Calculated properties

Calculations on the band of the torsion of OH bonded to Si (one mode per cell) at the reacting site before the step Hf-O-H* + HfCl4 → Hf-O-HfCl3* + HCl (earlier: HfCl4 binds at O-H and loses Cl as HCl, then H2O replaces the grafted group's Cl with OH, releasing HCl (three times)) on α-cristobalite SiO2(101) with 4.9 single silanols per nm² (1.6 nm² cell) with r2SCAN+rVV10 (remark: not checked against measurements) yield an I$_{IR}$ per cell (E ⊥ surface) of 16 km/mol.
Calculations on an O atom (bonded to 1 C at 1.44 Å and 1 Al at 1.75 Å with an angle of 138°; 2.4 Å from the defect's centre; 0.5 Å into the amorphous Al2O3 from the interface at the C face (000-1) of 4H-SiC) at an O vacancy (charge -1; spin moment 1 μB; 1.8 Å into the amorphous Al2O3 from the interface at the C face (000-1) of 4H-SiC) in a stack of Al$_2$O$_3$/4H-SiC(0001) stack with PBEsol ΔSCF on HSE06 geometries (remark: atoms' shifts narrowly missed their lab check; one small model of the interface) yield an initial-state O 1s binding energy shift relative to the same atom in the defect-free structure of -0.16 eV and a final-state contribution to the O 1s core-level shift relative to the same atom without the defect of -0.13 eV.
With r2SCAN on r2SCAN+rVV10 geometries, we obtain for the reaction Si-O + H2 → Si-H + H-O of one molecule with one Si-O bond in glassy Al$_2$SiO$_5$ (mean over 3 typical bonds) (remark: barely checked against measurements; a learned potential made the glass; probably about 0.2 eV too low, to judge by coupled cluster on molecules; the search is unsure in glasses with a metal; at some sites the attacked bond doesn't fully break) a transition-state energy relative to the gas-phase molecule and pristine glass of 2.81 eV and an activation energy relative to the molecule's lowest-energy state next to the bond of 2.65 eV.
Calculations on interstitial Cl inside the layer in free-standing monolayer ZrNCl (β) with r2SCAN+rVV10 (remark: a further charge may be stable; its charges may be different centres) yield a lowest-energy charge state for a mid-gap Fermi level of 1 e.
Calculations on the etch step (*C)2(*CH)CH + HF(g) → (*C)(*CH)CHF + *CH (HF breaking the C-C back bond) on diamond(100)-(2×1) with each dimer atom capped by one H (1.01 nm² cell) with transition-state theory on r2SCAN+rVV10 (remark: this method missed its lab check on barriers) yield a log₁₀ of the barrier-crossing rate (s⁻¹ per free site) from the gas phase at 25 °C and 1 Torr of -69.7, a log₁₀ of the barrier-crossing rate (s⁻¹ per free site) from the gas phase at 250 °C and 1 Torr of -38.6, a log₁₀ of the barrier-crossing rate (s⁻¹ per free site) from the gas phase at 600 °C and 1 Torr of -22.0 and a common logarithm of the rate coefficient in s⁻¹ for crossing the barrier from the adsorbed state at 25 °C of -64.0.
With rev-vdW-DF2//r2SCAN+rVV10, we obtain for a neutral N atom on As's site in clean GaAs(001)-β2(2×4) (2.55 nm² cell) (remark: r2SCAN+rVV10 missed its lab check) an E$_{seg}$(L7→L1), negative for favourable segregation of 0.24 eV, a segregation energy from the seventh atomic layer to the third atomic layer (a fourfold site) (negative if favourable) of -0.42 eV, a segregation energy from the seventh atomic layer to the third atomic layer (a threefold site next to one anion) (negative if favourable) of 0.33 eV and a layer-7-to-layer-5 segregation energy, negative if favourable of -0.23 eV.
Calculations on the reaction La(NH2)* + Cl* + NH3(g) → La(NH2)2* + HCl(g) at a top La atom (originally bonded to 8 Cl) on LaCl$_3$(10-10) slab (1.96 nm² cell) with ωB97M-V//r2SCAN+rVV10 (remark: not checked against measurements) yield an energy change on ligand uptake of 1.33 eV.
Calculations on a single In adatom on the Fe(100) surface with transition-state theory on r2SCAN+rVV10 with RPBE's prefactor (remark: this method missed its lab check on barriers; the prefactor is assumed, and may be tenfold off) yield a single-path rate of place exchange between adatom and surface atom at 25 °C of 0.00026 s⁻¹, a single-path rate of place exchange between adatom and surface atom at 100 °C of 0.43 s⁻¹, a single-path rate of place exchange between adatom and surface atom at 250 °C of 2000 s⁻¹ and a single-path rate of place exchange between adatom and surface atom at 400 °C of 220000 s⁻¹.
With DFT (r2SCAN), we obtain for an O atom (bonded to 2 Ga and 1 Zn; 2.40 Å from the defect) at an O vacancy holding one H (charge -1; as H on metal; the missing O was bonded to 1 In, 1 Ga and 1 Zn; nearest metals Ga at 1.7 Å, Zn at 1.7 Å, In at 2.4 Å, Ga at 2.6 Å and In at 2.9 Å) in non-crystalline InGaZnO$_4$ (remark: not checked against measurements; a learned potential made the glass; it may ionize in a larger cell; metals trap two of the electrons, and in HSE06 such forms are almost never as stable as charge +1; without the cell's charged background, about 0.2 eV higher per unit of positive charge; with the core hole its sign may differ) an O 1s binding energy shift without final-state effects, relative to the O average in the defect-free film of -0.18 eV and an O 1s BE shift (initial state only, same atom, defective minus pristine) of -0.46 eV.
With DFT (PBEsol), we obtain for the band of the Hf-O stretch of O bonded to Hf and two Zr (one mode per cell) at the reacting site after the step O-H* + HfCl4 → O-HfCl3* + HCl on ZrO$_2$(-111) (monoclinic, hydroxylated, 4.5 bridging OH/nm²) (1.3 nm² cell) (remark: such values missed their lab check in r2SCAN+rVV10; the product may have lower forms) a wave number (harmonic) of 639 cm⁻¹.
With r2SCAN+rVV10, we obtain for the ligand transfer F* + GaCl3 → Cl* + GaFCl2, which hands Cl to a top Li atom (originally bonded to 5 F) on LiF(100) slab (1.18 nm² cell) (remark: not checked against measurements; the product has a lower form) an energy change of reaction, separated reactants to products after desorption of 2.34 eV.
With rev-vdW-DF2, we obtain for substitutional Zr at a site 0.3 Å below the Ru(10-11) surface a Zr height above the topmost atoms of the clean surface of 0.20 Å, a Zr offset from the lattice site of 0.53 Å, a minimum Zr–Ru interatomic distance of 2.58 Å, a Bader net atomic charge Q(Zr) of 1.36 e and a greatest distance moved by a host atom of 0.12 Å.
With DD-r2SCAN + one-dimensional multiphonon theory with HSE06 coupling, we obtain for a vacancy of C in 3C-SiC (F-43m) (net spin 1 μB at charge +1 and 0 μB at charge 0) (remark: a lower electronic state was found; other routes probably dominate; depends on where the coupling is taken; such values missed their lab check badly, and real capture can be far faster) a direct multiphonon electron capture cross-section at 300 K, charge state +1 of 5.9e-19 cm².
Calculations on a bilayer of GaSe-type GaInS2 (S-In-Ga-S from the bottom) on SnS2 sliding from AbC AbbA to AbC BccB stacking (sites lettered from the bottom, anions in capitals, strained to a common lattice) with DFT (LDA) (remark: not checked against measurements; the LDA lacks long-range dispersion) yield an interlayer binding energy (in AbC BccB stacking) of 9.79 meV/Å².
With transition-state theory with Eckart tunneling on PW6B95-D3(BJ)//ωB97X-D3(BJ), we obtain for the gas-phase abstraction SiH2I2 + CF3 → SiHI2 + CHF3 a log₁₀[k$_∞$(100 °C)/(cm³ molec⁻¹ s⁻¹)] of -14.3, a log₁₀[k$_∞$(200 °C)/(cm³ molec⁻¹ s⁻¹)] of -14.1, a log₁₀[k$_∞$(300 °C)/(cm³ molec⁻¹ s⁻¹)] of -14.0 and a log₁₀[k$_∞$(400 °C)/(cm³ molec⁻¹ s⁻¹)] of -13.8.
Calculations on the aqueous cleavage of the Ga-O bond of GaCl2(H2O)-OGa(OH)2(H2O) (a cluster model of Ga2O3) by HF with H3O⁺ (3 further explicit waters, etchant at 1 mol/L, its parts already together, a path on which the metal first binds the new group) with r2SCAN-D4/SMD//B3LYP-D4 (remark: this method missed its lab check; the change with temperature is unreliable; rough, as its top isn't a saddle; the metal has fewer neighbors than in many solids, so may react far more easily than its film; the metal may hold too few waters; ωB97M-V's barriers on metals are below measured ones; forms with a further bridge, which can be much lower, were left out) yield a log10 k (Eyring, per bond, k in s⁻¹, 80 °C, 1 M preassociated etchant) of 9.6.
With DFT (r2SCAN), we obtain for substitutional Ru on the Ni sublattice at the Σ7 (321)/[-111] STGB in CsCl-type NiAl (substituting for Ni 1.2 Å from the boundary plane, one solute atom per 0.92 nm²) (remark: not checked against measurements) a segregation energy relative to a substitutional site in bulk NiAl (negative = favorable segregation) of -0.11 eV.
Calculations on AbbA/CaaC/BccB/CbbC-stacked 4-layer GaSe (sites lettered from the bottom, anions in capitals) with rev-vdW-DF2 with spin-orbit coupling (remark: not checked against measurements) yield a proportion of the conduction-band-edge state localised in layer 1 from the bottom of 20 %, a proportion of the conduction-band-edge state localised in layer 2 from the bottom of 28 %, a proportion of the conduction-band-edge state localised in layer 3 from the bottom of 30 % and a proportion of the conduction-band-edge state localised in layer 4 from the bottom of 22 %.
Calculations on Al on Mg's site next to Sc on Mg's site in MgO (Fm-3m) (charge +1, spin 1/2, about C2v symmetry, nucleus: Sc with 6 O at 2.13 to 2.20 Å, part of the defect and with the most spin) with hybrid DFT (HSE06) yield a net spin within the atom's Voronoi cell of 0.684 electrons, a l = 0 projected spin population in the atom's PAW sphere of 0.011 electrons, a net p-electron spin within the atom's projector augmented-wave sphere of 0.007 electrons and an integrated d spin density inside the atomic PAW sphere of 0.674 electrons.
With harmonic transition-state theory on optB88-vdW//rev-vdW-DF2, we obtain for the bond-breaking step CH$_3$CH$_2$OH* → CH$_2$CH$_2$OH* + hydrogen adatom on iridium (111) with a preadsorbed CO density of 7.8 nm⁻² (1.03 nm² cell) (remark: the same calculation in rev-vdW-DF2 missed its lab check on clean surfaces' barriers; the layer rearranges into a higher form than its reference, and a lower one may exist; the barrier may be too high, as the path starts above the reactants' lowest state) a decadic logarithm of the forward rate coefficient in s⁻¹ at 200 °C of -1.0, a decadic logarithm of the forward rate coefficient in s⁻¹ at 300 °C of 1.3, a decadic logarithm of the forward rate coefficient in s⁻¹ at 400 °C of 2.8 and a log₁₀(k_−1/s⁻¹), reverse step, per site with θ = 1 for each reacting adsorbate, T = 300 °C of 6.2.
With PBEsol on rescaled r2SCAN geometries, we obtain for a freestanding (101) thin film (t = 1.13 nm) of Al$_3$Ti (titanium trialuminide) (I4/mmm) (D022 structure, 13 atomic layers, both faces Al-terminated and cut 0.87 Å above the next Al layer) a density of states at the Fermi level of 0.401 states/(eV atom).
Calculations on the aqueous deprotonation with ligand loss [Bi(C$_6$H$_6$O$_7$)(H$_2$O)$_5$]⁺ → [Bi(C$_6$H$_5$O$_7$)(H$_2$O)$_4$] + H$_2$O + H⁺ (ligand, in any protonation state: citrate) with ωB97M-V/SMD//B3LYP-D4 with no outer waters and a literature proton hydration energy (remark: this method missed its lab check; the method's mean absolute error on like measurements is 4.1 log units) yield an acidity constant pK_a at 25 °C of -4.3 and a standard reaction Gibbs energy at 25 °C of -24.7 kJ mol⁻¹.
Calculations on the band of the antisymmetric stretch of H bonded to Ge and Si (one mode per cell) at the reacting site after the step Ge2H6(g) → Ge2H5* + H* (at the two atoms of one dimer (bare Si and bare Ge)) on silicon (001) (clean, 2x1 reconstruction) (2.4 nm² cell) with DFT (PBEsol) (remark: not checked against measurements; the product may have lower forms) yield an I$_{IR}$ per cell (E ⊥ surface) of 99 km/mol.
Calculations on the Si-Ti pair (Si$_\text{Hf}$–Ti$_\text{Hf}$) in zircon-type hafnium silicate (in its lowest form at each charge) with hybrid DFT (HSE06) (remark: the supercell may bias an open shell's anisotropy; not checked against measurements) yield an algebraically smallest eigenvalue of P$_{ij}$, the elastic dipole tensor, in the -1 charge state with E$_F$ at the valence-band edge (positive if the crystal expands) of -23.3 eV, a P$_2$ (principal elastic dipole components ordered P$_1$ ≤ P$_2$ ≤ P$_3$, positive = expansive), q = -1, E$_F$ = E$_{VBM}$ of -15.9 eV and a highest principal component of the elastic dipole tensor, P$_{max}$ (charge state -1, Fermi level at the valence band maximum, positive for expansion of the host) of 5.9 eV.